First-principles data

Compound	Case	Method	Remark	Log10 of the reaction probability per collision from the gas (300 °C, if the layer doesn't block it)
the reaction Mo((CH3)3CN)2(N(CH3)2)2* → Mo((CH3)3CN)2(N(CH3)2)* + N(CH3)2* on Mo(321) precovered with 7.8 O per nm²	1.67 nm² cell	harmonic transition-state theory on r2SCAN+rVV10//rev-vdW-DF2	the same calculation in rev-vdW-DF2 missed its lab check on clean surfaces' barriers; the layer rearranges into a higher form than its reference, and a lower one may exist; may be too fast, as any rise to the separated fragments isn't counted	0.0
CH3CH2I* → CH2CH2I* + H* on acac-precovered Ru(0001) (2.5 acac/nm²)	1.59 nm² cell, acac: acetylacetonate	harmonic transition-state theory on RPBE//rev-vdW-DF2	the barrier may be too high, as the path starts above the reactants' lowest state	-18.1
dissociation of adsorbed CH3CH2OH into adsorbed CH2CH2OH and H on Ir(111) with 1.9 preadsorbed Cp ligands per nm²	in-plane cell area 1.61 nm²	harmonic transition-state theory on r2SCAN+rVV10//rev-vdW-DF2	the same calculation in rev-vdW-DF2 missed its lab check on clean surfaces' barriers; the layer has a lower arrangement that the search missed; any barrier to entering the layer is left out	-3.0
RuCl2(CO)3* → RuCl2(CO)2* + CO* step on Al-terminated RuAl(100) already holding 1.9 CH3CH(CH2)CH3* per nm²	in-plane cell area 1.07 nm²	harmonic transition-state theory on rev-vdW-DF2	this method missed its lab check on clean surfaces' barriers; may be too fast, as any rise to the separated fragments isn't counted	0.0
RhCl(CO)2* dissociation into RhCl(CO)* and CO* on Rh(111) with 6.0 preadsorbed CH3 per nm²	in-plane cell area 1.01 nm²	harmonic transition-state theory on RPBE//rev-vdW-DF2	the barrier may be too high, as the path starts above the reactants' lowest state; the layer rearranges into a higher form than its reference, and a lower one may exist; the search may have missed a lower arrangement of the layer; any barrier to entering the layer is left out; may be too fast, as any rise to the separated fragments isn't counted	-2.7
reaction Ti(N(CH3)2)2Cl2* → Ti(CH3NCH2)(N(CH3)2)Cl2* + H* on Al-terminated γ-TiAl(110) precovered with 7.3 Cl per nm²	in-plane cell area 1.37 nm²	harmonic transition-state theory on optB88-vdW//rev-vdW-DF2	the same calculation in rev-vdW-DF2 missed its lab check on clean surfaces' barriers; the layer has a lower arrangement that the search missed; the barrier may be too high, as the path starts above the reactants' lowest state; the surface itself rearranges; counts from the reactant's rearranged layer; the top may be too high, as its layer is in a higher form than the reactant's; the search may have missed a lower arrangement of the layer; may include a further rebuilding of the surface; the layer is metastable; the barrier may be too low, as DFT didn't follow the whole path; any barrier to entering the layer is left out; may be too fast, as any rise to the separated fragments isn't counted	-7.9
HF dissociation (HF* → F* + H*) on Al3Ti(110), Al terminated, at a F precoverage of 15.0 per nm²	in-plane cell area 1.4 nm²	harmonic transition-state theory on r2SCAN+rVV10//rev-vdW-DF2	the same calculation in rev-vdW-DF2 missed its lab check on clean surfaces' barriers; the layer has a lower arrangement that the search missed; the barrier may be too high, as the path starts above the reactants' lowest state; the surface itself rearranges; counts from the reactant's rearranged layer; the top may be too high, as its layer is in a higher form than the reactant's; may include a further rebuilding of the surface; a lower path, on which other bonds change too, may exist; the saddle is mainly another motion than the bond's breaking	-15.8
reaction Ni(CO)4* → Ni(CO)3* + CO* on Ni-terminated δ-Ni2Si(100) (axes b < a < c) precovered with 2.9 N(CH3)2 per nm²	in-plane cell area 1.05 nm²	harmonic transition-state theory on rev-vdW-DF2	this method missed its lab check on clean surfaces' barriers; the layer rearranges into a higher form than its reference, and a lower one may exist; the saddle is mainly another motion than the bond's breaking; may be too fast, as any rise to the separated fragments isn't counted	0.0